formula  symmetry  system  method  volume [Å³ per atom]
tetragonal Ge2 Rh2 U1  I4/mmm, #139  +1.6% uniaxial strain along [100]  DFT-PBEsol  17